Computed values

ordered Ga₀.₂₅Al₀.₇₅N in P6₃mc by r2SCAN -> DOS effective mass of electrons m_de 0.28 m_e, DOS effective mass m_d* for holes 1.94 m_e, averaged hole mass from the r2SCAN meta-GGA 1.27 m_e, closest approach in energy of the next band to the lowest conduction band in the vicinity of the CBM 1.80 eV, smallest principal value of the conduction-band effective mass tensor 0.28 m_e, heaviest principal electron mass 0.29 m_e
Na6Ta4O13 in P21 by a calculation of effective masses (r²SCAN on HSE06's structure, without spin-orbit coupling) -> DOS effective mass of electrons m_de 1.19 m_e, DOS effective mass m_d* for holes 5.07 m_e, average effective mass of holes 3.80 m_e, closest approach in energy of the next band to the lowest conduction band in the vicinity of the CBM 0.01 eV, smallest principal value of the conduction-band effective mass tensor 0.33 m_e, absolute CBM offset between spin channels 0.00 eV
Li₂SnF₆ in P-31m by r²SCAN+rVV10 -> DOS effective mass of electrons m_de 0.80 m_e, DOS effective mass m_d* for holes 23.64 m_e, smallest principal value of the conduction-band effective mass tensor 0.81 m_e, heaviest principal electron mass 0.81 m_e, absolute CBM offset between spin channels 0.00 eV, closest approach in energy of the top valence band to the next lower band around the VBM 0.00 eV
GaAsO₄ in P2₁/c by r²SCAN+rVV10 -> DOS effective mass of electrons m_de 0.29 m_e, DOS effective mass m_d* for holes 1.45 m_e, closest approach in energy of the next band to the lowest conduction band in the vicinity of the CBM 3.89 eV, smallest principal value of the conduction-band effective mass tensor 0.25 m_e, heaviest principal electron mass 0.35 m_e, absolute CBM offset between spin channels 0.00 eV
Dy₃CdO₂(BH₄)₂Br₃F₂ in P3 by r²SCAN+rVV10 -> DOS effective mass of electrons m_de 0.87 m_e, DOS effective mass m_d* for holes 2.91 m_e, closest approach in energy of the next band to the lowest conduction band in the vicinity of the CBM 1.88 eV, smallest principal value of the conduction-band effective mass tensor 0.43 m_e, absolute CBM offset between spin channels 0.00 eV, energy of the next band above the CBM at the same k-point, relative to the CBM 1.96 eV
SrGa4O7 in C2/c by a calculation of effective masses (r²SCAN on HSE06's structure, without spin-orbit coupling) -> DOS effective mass of electrons m_de 0.37 m_e, DOS effective mass m_d* for holes 6.82 m_e, average effective mass of holes 2.80 m_e, closest approach in energy of the next band to the lowest conduction band in the vicinity of the CBM 2.65 eV, smallest principal value of the conduction-band effective mass tensor 0.36 m_e, heaviest principal electron mass 0.39 m_e
Tl₄Sr₈AlNb₁₀ReO₄₀ in P4/m by r²SCAN, at 300 K -> DOS effective mass of electrons m_de 1.77 m_e, DOS effective mass m_d* for holes 9.02 m_e
GeSi₂O₆ in Pnma by r²SCAN+rVV10 -> DOS effective mass of electrons m_de 0.56 m_e, DOS effective mass m_d* for holes 1.77 m_e, closest approach in energy of the next band to the lowest conduction band in the vicinity of the CBM 0.00 eV, smallest principal value of the conduction-band effective mass tensor 0.39 m_e, heaviest principal electron mass 0.91 m_e, absolute CBM offset between spin channels 0.00 eV
GaVI₃ in Cmcm by r²SCAN+rVV10 -> DOS effective mass of electrons m_de 2.14 m_e, DOS effective mass m_d* for holes 1.68 m_e, closest approach in energy of the next band to the lowest conduction band in the vicinity of the CBM 0.19 eV, smallest principal value of the conduction-band effective mass tensor 0.84 m_e, heaviest principal electron mass 4.12 m_e, absolute CBM offset between spin channels 0.63 eV
GeAs2O7 in P-1 by r²SCAN+rVV10 -> DOS effective mass of electrons m_de 0.45 m_e, DOS effective mass m_d* for holes 6.89 m_e, closest approach in energy of the next band to the lowest conduction band in the vicinity of the CBM 1.97 eV, smallest principal value of the conduction-band effective mass tensor 0.43 m_e, heaviest principal electron mass 0.49 m_e, absolute CBM offset between spin channels 0.00 eV
Sc2(CN2)3 in R-3c by a calculation of effective masses (r²SCAN on HSE06's structure, without spin-orbit coupling) -> DOS effective mass of electrons m_de 8.35 m_e, DOS effective mass m_d* for holes 13.33 m_e, average effective mass of holes 2.50 m_e, closest approach in energy of the next band to the lowest conduction band in the vicinity of the CBM 0.00 eV, smallest principal value of the conduction-band effective mass tensor 0.96 m_e, heaviest principal electron mass 4.69 m_e
LiZn₂BS₄ in Pmc2₁ by a calculation of effective masses (r²SCAN on HSE06's structure, without spin-orbit coupling) -> DOS effective mass of electrons m_de 0.58 m_e, DOS effective mass m_d* for holes 1.62 m_e, average effective mass of holes 1.18 m_e, closest approach in energy of the next band to the lowest conduction band in the vicinity of the CBM 0.00 eV, smallest principal value of the conduction-band effective mass tensor 0.43 m_e, heaviest principal electron mass 0.66 m_e
Al₄Ge₃Sb₄SiO₂₄ in Cmm2 by r²SCAN+rVV10 -> DOS effective mass of electrons m_de 0.35 m_e, DOS effective mass m_d* for holes 1.86 m_e, closest approach in energy of the next band to the lowest conduction band in the vicinity of the CBM 0.66 eV, smallest principal value of the conduction-band effective mass tensor 0.35 m_e, heaviest principal electron mass 0.37 m_e, absolute CBM offset between spin channels 0.00 eV
InSiAsO₆ in P312 by r²SCAN+rVV10 -> DOS effective mass of electrons m_de 0.30 m_e, DOS effective mass m_d* for holes 10.84 m_e, closest approach in energy of the next band to the lowest conduction band in the vicinity of the CBM 3.61 eV, smallest principal value of the conduction-band effective mass tensor 0.30 m_e, heaviest principal electron mass 0.32 m_e, absolute CBM offset between spin channels 0.00 eV
YSnF₇ in P2₁ by r2SCAN -> DOS effective mass of electrons m_de 0.85 m_e, DOS effective mass m_d* for holes 13.73 m_e, closest approach in energy of the next band to the lowest conduction band in the vicinity of the CBM 0.79 eV, smallest principal value of the conduction-band effective mass tensor 0.82 m_e, heaviest principal electron mass 1.00 m_e, absolute CBM offset between spin channels 0.00 eV
Si₂(CN₂)₃ in R-3c by a calculation of effective masses (r²SCAN on HSE06's structure, without spin-orbit coupling) -> DOS effective mass of electrons m_de 2.54 m_e, DOS effective mass m_d* for holes 0.93 m_e, average effective mass of holes 0.96 m_e, closest approach in energy of the next band to the lowest conduction band in the vicinity of the CBM 0.04 eV, smallest principal value of the conduction-band effective mass tensor 0.73 m_e, heaviest principal electron mass 1.31 m_e
RbKNa₂Bi₂Si₂O₇(CO₃)₂ in P1 by r²SCAN+rVV10 -> DOS effective mass of electrons m_de 2.39 m_e, DOS effective mass m_d* for holes 9.86 m_e, closest approach in energy of the next band to the lowest conduction band in the vicinity of the CBM 0.23 eV, smallest principal value of the conduction-band effective mass tensor 0.98 m_e, heaviest principal electron mass 4.87 m_e, absolute CBM offset between spin channels 0.00 eV
Li₂BaGeS₄ in I-42m by r2SCAN -> DOS effective mass of electrons m_de 0.46 m_e, DOS effective mass m_d* for holes 1.04 m_e, closest approach in energy of the next band to the lowest conduction band in the vicinity of the CBM 2.07 eV, smallest principal value of the conduction-band effective mass tensor 0.40 m_e, heaviest principal electron mass 0.50 m_e, absolute CBM offset between spin channels 0.00 eV
TlGeCl₃ in Pna2₁ by r²SCAN+rVV10, without spin-orbit coupling, at 300 K -> DOS effective mass of electrons m_de 1.81 m_e, DOS effective mass m_d* for holes 0.63 m_e
GaOCl in Pca21 by r2SCAN -> DOS effective mass of electrons m_de 0.47 m_e, DOS effective mass m_d* for holes 4.30 m_e, closest approach in energy of the next band to the lowest conduction band in the vicinity of the CBM 2.97 eV, smallest principal value of the conduction-band effective mass tensor 0.38 m_e, heaviest principal electron mass 0.66 m_e, absolute CBM offset between spin channels 0.00 eV
Li₂GeSe₃ in Cmc2₁ by r²SCAN+rVV10, without spin-orbit coupling, at 300 K -> DOS effective mass of electrons m_de 1.66 m_e, DOS effective mass m_d* for holes 1.33 m_e
Cs₂Ge₂Se₅ in P-43m by r²SCAN+rVV10, without spin-orbit coupling, at 300 K -> DOS effective mass of electrons m_de 0.62 m_e, DOS effective mass m_d* for holes 16.28 m_e
ZnCN₂ in I-42d by a calculation of effective masses (r²SCAN on HSE06's structure, without spin-orbit coupling) -> DOS effective mass of electrons m_de 0.79 m_e, DOS effective mass m_d* for holes 8.79 m_e, average effective mass of holes 2.31 m_e, closest approach in energy of the next band to the lowest conduction band in the vicinity of the CBM 0.95 eV, smallest principal value of the conduction-band effective mass tensor 0.77 m_e, heaviest principal electron mass 0.84 m_e
K₂SrTeI₂ in Ibam by r²SCAN+rVV10 -> DOS effective mass of electrons m_de 0.96 m_e, DOS effective mass m_d* for holes 3.38 m_e, closest approach in energy of the next band to the lowest conduction band in the vicinity of the CBM 0.02 eV, smallest principal value of the conduction-band effective mass tensor 0.36 m_e, heaviest principal electron mass 1.42 m_e, absolute CBM offset between spin channels 0.00 eV